Relaxed structures from a DFT study of Zr on Si's site at the 90° Shockley partial in Si (Fd-3m)

They can include metastable forms and reference structures, such as a clean host or a free molecule. Learned potentials proposed many of the starting structures, and made any amorphous part.

The defect in the dipole's cell (Si575Zr), relaxed in r2SCAN:
576
Lattice="18.8433 -18.9121 -0.0004 21.0148 18.9121 -0.0003 0 0 15.3992" pbc="T T T"
Si 16.456 -12.99 0.049
Si 23.084 -12.987 0.045
Si 18.671 -12.201 0.041
Si 25.256 -12.151 0.035
Si 11.928 -9.85 0.033
Si 14.166 -9.048 0
Si 9.705 -5.787 0.048
Si 30.719 5.796 0.043
Si 26.257 9.051 0.001
Si 21.789 9.849 -0.002
Si 28.495 9.855 0.033
Si 15.177 12.163 0.037
Si 21.759 12.21 0.043
Si 17.35 13 0.045
Si 21.009 -16.15 0.106
Si 16.558 -15.349 0.095
Si 7.476 -6.657 0.054
Si 9.695 -3.369 0.07
Si 31.771 -2.897 0.125
Si 5.072 -2.746 0.113
Si 35.363 2.755 0.107
Si 8.648 2.908 0.129
Si 30.73 3.382 0.06
Si 4.341 3.572 0.103
Si 32.949 6.663 0.051
Si 23.974 12.997 0.051
Si 17.28 15.352 0.093
Si 23.878 15.358 0.098
Si 19.448 16.163 0.099
Si 37.958 -0.394 0.191
Si 2.483 0.405 0.199
Si 4.741 -0.389 0.265
Si 35.701 0.4 0.256
Si 31.325 -0.627 0.521
Si 9.09 0.628 0.533
Si 28.457 -2.947 1.422
Si 29.045 -0.674 1.375
Si 11.359 0.637 1.422
Si 15.739 -0.392 1.686
Si 22.415 -0.39 1.748
Si 18.002 0.397 1.747
Si 24.682 0.4 1.688
Si 26.359 -5.937 1.844
Si 26.298 -3.612 1.751
Si 13.143 -3.471 1.822
Si 19.888 -3.541 1.822
Si 15.441 -2.738 1.815
Si 22.123 -2.737 1.807
Si 18.284 2.746 1.81
Si 24.974 2.745 1.813
Si 11.775 2.92 1.783
Si 27.278 3.467 1.816
Si 13.988 3.609 1.8
Si 20.521 3.55 1.821
Si 14.049 5.95 1.843
Si 15.291 -9.839 1.929
Si 21.943 -9.844 1.916
Si 28.522 -9.766 1.872
Si 17.522 -9.054 1.916
Si 24.137 -9.037 1.905
Si 17.553 -6.691 1.872
Si 24.154 -6.698 1.859
Si 30.691 -6.684 1.939
Si 13.081 -5.853 1.878
Si 19.786 -5.9 1.863
Si 20.631 5.909 1.863
Si 27.341 5.851 1.879
Si 16.258 6.709 1.864
Si 22.865 6.698 1.873
Si 9.687 6.825 1.863
Si 16.282 9.053 1.909
Si 22.9 9.061 1.918
Si 25.133 9.844 1.93
Si 11.888 9.892 1.884
Si 18.48 9.855 1.918
Si 17.696 -16.144 2.029
Si 19.893 -15.348 2.022
Si 13.092 -13.02 1.981
Si 19.785 -12.993 1.973
Si 15.318 -12.21 1.968
Si 21.982 -12.197 1.963
Si 10.813 -9.027 1.959
Si 10.825 -6.621 1.961
Si 32.915 -6.008 1.965
Si 6.32 -5.886 1.984
Si 32.907 -3.688 1.993
Si 6.248 -3.513 2.024
Si 35.018 -2.762 2.013
Si 8.466 -2.644 2.031
Si 31.963 2.654 2.018
Si 5.442 2.777 2.039
Si 34.184 3.519 2.018
Si 7.569 3.675 2.041
Si 7.511 6.009 1.968
Si 29.597 6.623 1.958
Si 29.61 9.029 1.959
Si 18.446 12.209 1.966
Si 25.11 12.216 1.97
Si 20.644 13.003 1.974
Si 20.544 15.359 2.025
Si 22.739 16.153 2.032
Si 1.413 -0.398 2.119
Si 39.016 0.408 2.118
Si 34.631 -0.421 2.196
Si 5.808 0.428 2.212
Si 8.087 -0.305 2.392
Si 32.355 0.314 2.36
Si 12.371 -0.298 3.416
Si 28.071 0.258 3.414
Si 25.759 -0.406 3.592
Si 14.664 0.413 3.586
Si 16.541 -3.538 3.745
Si 23.191 -3.532 3.738
Zr 29.648 -2.889 3.67
Si 18.801 -2.75 3.742
Si 25.417 -2.741 3.719
Si 12.021 -2.642 3.738
Si 19.077 -0.4 3.677
Si 21.334 0.407 3.676
Si 28.415 2.622 3.724
Si 14.994 2.758 3.714
Si 21.608 2.758 3.741
Si 17.218 3.543 3.738
Si 23.871 3.543 3.744
Si 10.772 3.771 3.732
Si 18.634 -9.842 3.846
Si 25.252 -9.78 3.834
Si 14.166 -9.05 3.85
Si 20.848 -9.049 3.835
Si 27.448 -8.961 3.79
Si 14.193 -6.668 3.807
Si 20.878 -6.69 3.792
Si 27.512 -6.619 3.77
Si 16.446 -5.901 3.792
Si 23.093 -5.889 3.781
Si 29.662 -5.65 3.797
Si 17.324 5.899 3.782
Si 23.972 5.906 3.792
Si 10.778 6.077 3.771
Si 19.539 6.7 3.793
Si 26.228 6.667 3.806
Si 12.993 6.767 3.769
Si 26.258 9.05 3.85
Si 12.991 9.091 3.789
Si 19.573 9.059 3.837
Si 15.197 9.842 3.839
Si 21.789 9.85 3.847
Si 16.554 -15.352 3.945
Si 16.454 -12.992 3.899
Si 23.095 -12.973 3.894
Si 18.669 -12.202 3.891
Si 25.268 -12.123 3.884
Si 11.928 -9.853 3.883
Si 7.476 -6.658 3.903
Si 9.704 -5.787 3.897
Si 9.694 -3.369 3.918
Si 30.736 3.368 3.91
Si 30.72 5.787 3.893
Si 32.949 6.659 3.901
Si 28.495 9.854 3.883
Si 15.174 12.174 3.894
Si 21.759 12.211 3.892
Si 17.348 13.001 3.899
Si 23.973 12.998 3.9
Si 23.878 15.359 3.947
Si 21.014 -16.143 3.955
Si 32.142 -2.904 4.035
Si 5.072 -2.745 3.961
Si 37.941 -0.397 4.048
Si 2.486 0.409 4.048
Si 35.358 2.75 3.959
Si 8.648 2.907 3.977
Si 4.347 3.583 3.953
Si 17.244 15.352 3.955
Si 19.422 16.159 3.956
Si 4.743 -0.388 4.113
Si 35.677 0.392 4.114
Si 31.414 -0.667 4.344
Si 9.089 0.628 4.382
Si 29.081 -0.69 5.285
Si 11.358 0.638 5.271
Si 15.739 -0.392 5.535
Si 24.671 0.398 5.534
Si 22.406 -0.39 5.596
Si 18.002 0.397 5.596
Si 11.775 2.92 5.63
Si 13.988 3.61 5.646
Si 28.526 -9.765 5.704
Si 17.552 -6.692 5.723
Si 24.152 -6.698 5.714
Si 30.704 -6.695 5.65
Si 13.081 -5.853 5.727
Si 19.784 -5.902 5.713
Si 26.359 -5.941 5.687
Si 26.317 -3.61 5.699
Si 13.142 -3.471 5.67
Si 19.885 -3.542 5.67
Si 15.44 -2.738 5.663
Si 22.12 -2.738 5.659
Si 18.284 2.746 5.659
Si 24.974 2.741 5.66
Si 20.521 3.55 5.669
Si 27.282 3.454 5.657
Si 27.343 5.842 5.722
Si 20.631 5.909 5.712
Si 14.049 5.95 5.685
Si 16.259 6.708 5.711
Si 22.864 6.698 5.721
Si 9.688 6.826 5.704
Si 11.897 9.883 5.697
Si 13.089 -13.024 5.832
Si 19.785 -12.993 5.821
Si 15.316 -12.213 5.818
Si 21.983 -12.197 5.812
Si 15.29 -9.841 5.779
Si 21.942 -9.844 5.765
Si 17.521 -9.056 5.766
Si 10.812 -9.029 5.808
Si 24.137 -9.037 5.754
Si 10.825 -6.622 5.809
Si 32.918 -5.999 5.834
Si 6.32 -5.886 5.833
Si 7.512 6.01 5.814
Si 29.597 6.619 5.806
Si 29.61 9.026 5.807
Si 16.283 9.051 5.756
Si 22.9 9.062 5.766
Si 25.132 9.844 5.778
Si 18.48 9.855 5.767
Si 18.448 12.209 5.817
Si 25.11 12.216 5.819
Si 20.646 13.003 5.824
Si 17.696 -16.143 5.877
Si 19.892 -15.348 5.871
Si 6.248 -3.513 5.872
Si 28.517 -3.017 5.886
Si 35.07 -2.757 5.939
Si 8.466 -2.644 5.879
Si 31.961 2.643 5.873
Si 5.442 2.778 5.888
Si 34.182 3.514 5.871
Si 7.569 3.676 5.888
Si 20.543 15.359 5.873
Si 22.739 16.154 5.877
Si 32.974 -3.68 6.006
Si 1.413 -0.398 5.964
Si 39.017 0.409 5.964
Si 34.617 -0.425 6.071
Si 5.808 0.429 6.061
Si 8.088 -0.305 6.241
Si 32.318 0.301 6.245
Si 12.37 -0.298 7.265
Si 28.033 0.243 7.276
Si 25.725 -0.42 7.438
Si 14.663 0.413 7.433
Si 19.075 -0.399 7.527
Si 21.332 0.408 7.527
Si 27.422 -9.043 7.638
Si 20.872 -6.693 7.644
Si 27.421 -6.724 7.623
Si 29.653 -6.083 7.63
Si 16.445 -5.901 7.642
Si 23.084 -5.891 7.635
Si 16.54 -3.536 7.595
Si 23.14 -3.537 7.61
Si 18.8 -2.75 7.591
Si 25.344 -2.747 7.605
Si 12.019 -2.642 7.586
Si 28.402 2.611 7.569
Si 14.994 2.757 7.561
Si 21.607 2.759 7.59
Si 17.218 3.543 7.587
Si 23.871 3.544 7.591
Si 10.773 3.772 7.58
Si 17.324 5.899 7.63
Si 23.971 5.906 7.639
Si 10.779 6.079 7.615
Si 19.539 6.7 7.641
Si 26.228 6.666 7.649
Si 12.995 6.767 7.609
Si 12.995 9.093 7.621
Si 16.455 -12.99 7.749
Si 23.083 -12.988 7.743
Si 18.67 -12.202 7.74
Si 25.255 -12.152 7.734
Si 11.926 -9.854 7.732
Si 18.633 -9.843 7.696
Si 25.225 -9.819 7.684
Si 14.164 -9.05 7.699
Si 20.847 -9.05 7.685
Si 14.192 -6.668 7.657
Si 9.704 -5.787 7.746
Si 29.675 -3.787 7.707
Si 30.716 5.783 7.743
Si 26.258 9.049 7.695
Si 19.574 9.058 7.686
Si 15.204 9.833 7.691
Si 21.789 9.85 7.696
Si 28.495 9.853 7.73
Si 15.182 12.163 7.747
Si 21.76 12.211 7.742
Si 23.974 12.998 7.749
Si 21.008 -16.15 7.804
Si 16.558 -15.349 7.795
Si 7.476 -6.658 7.751
Si 9.694 -3.37 7.766
Si 5.072 -2.745 7.81
Si 35.362 2.756 7.812
Si 8.648 2.908 7.825
Si 30.727 3.362 7.761
Si 4.341 3.572 7.802
Si 32.946 6.657 7.751
Si 17.356 13.001 7.753
Si 17.307 15.353 7.841
Si 23.877 15.359 7.795
Si 19.468 16.166 7.826
Si 31.787 -2.883 7.857
Si 37.953 -0.394 7.898
Si 2.482 0.404 7.897
Si 4.741 -0.389 7.961
Si 35.691 0.401 7.963
Si 31.327 -0.611 8.248
Si 9.091 0.628 8.23
Si 29.061 -0.635 9.143
Si 11.36 0.638 9.12
Si 15.736 -0.389 9.385
Si 22.402 -0.387 9.448
Si 17.999 0.399 9.445
Si 24.668 0.403 9.389
Si 26.363 -5.928 9.543
Si 26.415 -3.592 9.506
Si 13.138 -3.47 9.519
Si 19.867 -3.541 9.529
Si 28.633 -2.903 9.531
Si 15.434 -2.735 9.511
Si 22.093 -2.733 9.525
Si 18.282 2.747 9.508
Si 24.97 2.747 9.511
Si 11.775 2.921 9.478
Si 27.276 3.465 9.503
Si 13.989 3.609 9.493
Si 20.519 3.551 9.518
Si 14.05 5.948 9.53
Si 15.29 -9.839 9.629
Si 21.943 -9.843 9.616
Si 28.52 -9.793 9.561
Si 17.521 -9.055 9.616
Si 24.139 -9.036 9.604
Si 30.745 -6.802 9.569
Si 17.549 -6.692 9.573
Si 24.156 -6.693 9.563
Si 13.079 -5.853 9.577
Si 19.78 -5.901 9.564
Si 27.34 5.85 9.567
Si 20.63 5.91 9.561
Si 16.261 6.703 9.562
Si 22.864 6.699 9.569
Si 9.686 6.804 9.557
Si 16.287 9.045 9.608
Si 22.901 9.062 9.615
Si 11.91 9.799 9.565
Si 25.133 9.844 9.625
Si 18.483 9.851 9.618
Si 17.697 -16.142 9.729
Si 19.894 -15.348 9.722
Si 13.091 -13.019 9.682
Si 19.786 -12.992 9.671
Si 15.317 -12.21 9.668
Si 21.983 -12.197 9.662
Si 10.812 -9.028 9.658
Si 10.824 -6.622 9.659
Si 32.922 -5.986 9.672
Si 6.321 -5.886 9.682
Si 6.25 -3.513 9.721
Si 35.007 -2.76 9.748
Si 8.468 -2.645 9.728
Si 31.961 2.656 9.727
Si 5.439 2.772 9.737
Si 34.182 3.522 9.722
Si 7.567 3.666 9.739
Si 7.507 5.997 9.665
Si 29.596 6.621 9.655
Si 29.609 9.028 9.656
Si 18.452 12.204 9.669
Si 25.111 12.216 9.667
Si 20.649 13.001 9.676
Si 20.566 15.358 9.738
Si 22.755 16.153 9.737
Si 32.877 -3.653 9.759
Si 1.416 -0.4 9.817
Si 39.02 0.411 9.817
Si 34.629 -0.414 9.913
Si 5.808 0.425 9.91
Si 8.088 -0.306 10.089
Si 32.349 0.322 10.095
Si 12.37 -0.296 11.116
Si 28.038 0.322 11.118
Si 25.745 -0.399 11.287
Si 14.663 0.417 11.286
Si 29.661 -3.763 11.418
Si 16.525 -3.536 11.444
Si 23.181 -3.53 11.437
Si 18.776 -2.746 11.44
Si 25.405 -2.742 11.418
Si 12.02 -2.64 11.438
Si 19.071 -0.397 11.377
Si 21.328 0.413 11.377
Si 28.397 2.659 11.429
Si 14.992 2.763 11.415
Si 21.604 2.763 11.439
Si 17.218 3.541 11.439
Si 23.867 3.549 11.441
Si 10.772 3.764 11.432
Si 18.634 -9.841 11.546
Si 25.224 -9.822 11.534
Si 14.165 -9.049 11.549
Si 20.848 -9.048 11.535
Si 27.422 -9.048 11.49
Si 14.19 -6.667 11.507
Si 20.875 -6.69 11.492
Si 27.422 -6.729 11.471
Si 29.645 -6.064 11.476
Si 16.442 -5.9 11.492
Si 23.089 -5.886 11.482
Si 17.324 5.896 11.483
Si 23.97 5.911 11.489
Si 10.779 6.069 11.471
Si 13.001 6.737 11.469
Si 19.539 6.698 11.493
Si 26.226 6.671 11.497
Si 13.008 9.052 11.491
Si 19.575 9.055 11.538
Si 26.257 9.053 11.545
Si 15.203 9.832 11.537
Si 21.791 9.847 11.547
Si 16.557 -15.349 11.645
Si 16.455 -12.989 11.599
Si 23.083 -12.989 11.594
Si 18.67 -12.201 11.59
Si 25.255 -12.155 11.585
Si 11.927 -9.851 11.582
Si 7.476 -6.657 11.601
Si 9.704 -5.786 11.596
Si 9.694 -3.368 11.618
Si 30.729 3.377 11.614
Si 30.718 5.793 11.594
Si 32.948 6.662 11.601
Si 28.495 9.855 11.58
Si 15.176 12.166 11.591
Si 21.763 12.207 11.593
Si 17.35 12.998 11.598
Si 23.977 12.995 11.6
Si 23.891 15.357 11.649
Si 21.01 -16.15 11.655
Si 31.782 -2.892 11.687
Si 5.081 -2.746 11.662
Si 37.95 -0.394 11.748
Si 2.488 0.405 11.746
Si 35.361 2.756 11.66
Si 8.647 2.902 11.677
Si 4.342 3.571 11.652
Si 17.257 15.351 11.66
Si 19.433 16.161 11.66
Si 4.745 -0.391 11.812
Si 35.691 0.401 11.815
Si 31.335 -0.612 12.077
Si 9.089 0.624 12.082
Si 29.063 -0.617 12.961
Si 11.358 0.637 12.973
Si 15.737 -0.389 13.236
Si 24.668 0.409 13.233
Si 26.418 -3.588 13.347
Si 28.635 -2.901 13.258
Si 22.089 -2.731 13.339
Si 22.403 -0.385 13.293
Si 18.001 0.398 13.299
Si 11.774 2.92 13.334
Si 28.52 -9.792 13.415
Si 30.743 -6.803 13.409
Si 17.55 -6.692 13.422
Si 24.157 -6.692 13.411
Si 13.08 -5.851 13.428
Si 19.781 -5.9 13.411
Si 26.364 -5.925 13.389
Si 13.139 -3.469 13.372
Si 19.864 -3.541 13.36
Si 15.436 -2.735 13.367
Si 18.283 2.747 13.361
Si 24.969 2.753 13.359
Si 27.269 3.49 13.358
Si 13.987 3.609 13.353
Si 20.52 3.551 13.371
Si 14.048 5.95 13.4
Si 20.631 5.909 13.414
Si 27.336 5.866 13.421
Si 16.259 6.704 13.413
Si 22.865 6.698 13.422
Si 9.685 6.804 13.409
Si 11.909 9.799 13.411
Si 13.091 -13.019 13.532
Si 19.786 -12.992 13.521
Si 15.317 -12.21 13.518
Si 21.983 -12.196 13.512
Si 15.29 -9.839 13.479
Si 21.944 -9.842 13.465
Si 17.521 -9.055 13.466
Si 10.813 -9.025 13.508
Si 24.14 -9.035 13.454
Si 10.825 -6.62 13.51
Si 32.919 -5.989 13.519
Si 6.322 -5.887 13.533
Si 7.507 5.997 13.516
Si 29.596 6.628 13.505
Si 16.284 9.046 13.457
Si 29.609 9.033 13.507
Si 22.901 9.061 13.468
Si 25.134 9.841 13.478
Si 18.481 9.852 13.467
Si 18.449 12.205 13.516
Si 25.112 12.214 13.52
Si 20.647 13.001 13.523
Si 17.698 -16.142 13.577
Si 19.894 -15.347 13.571
Si 32.872 -3.656 13.596
Si 6.252 -3.513 13.575
Si 35.001 -2.762 13.592
Si 8.469 -2.645 13.582
Si 31.96 2.653 13.575
Si 5.439 2.772 13.588
Si 34.181 3.52 13.57
Si 7.567 3.666 13.59
Si 20.556 15.358 13.569
Si 22.749 16.152 13.576
Si 1.419 -0.4 13.664
Si 39.027 0.411 13.662
Si 34.623 -0.417 13.762
Si 5.807 0.425 13.762
Si 8.087 -0.306 13.943
Si 32.338 0.314 13.939
Si 12.37 -0.299 14.967
Si 28.043 0.334 14.951
Si 29.677 -3.782 15.124
Si 25.746 -0.396 15.131
Si 14.664 0.413 15.137
Si 25.344 -2.733 15.228
Si 19.078 -0.399 15.229
Si 21.336 0.408 15.229
Si 27.422 -9.039 15.341
Si 20.875 -6.691 15.34
Si 27.425 -6.719 15.318
Si 29.655 -6.071 15.323
Si 16.446 -5.9 15.342
Si 23.087 -5.886 15.328
Si 16.541 -3.536 15.296
Si 23.14 -3.529 15.258
Si 18.801 -2.749 15.292
Si 12.02 -2.641 15.29
Si 28.398 2.667 15.271
Si 14.994 2.757 15.267
Si 21.608 2.759 15.292
Si 17.218 3.543 15.29
Si 23.87 3.545 15.294
Si 10.773 3.772 15.285
Si 17.323 5.899 15.334
Si 23.971 5.908 15.342
Si 10.778 6.079 15.326
Si 19.539 6.7 15.343
Si 12.992 6.771 15.331
Si 18.635 -9.842 15.396
Si 25.225 -9.818 15.384
Si 20.849 -9.048 15.385
Si 14.193 -6.666 15.357
Si 26.227 6.669 15.357
Si 12.99 9.098 15.365
Si 19.574 9.058 15.388
Si 15.201 9.834 15.385
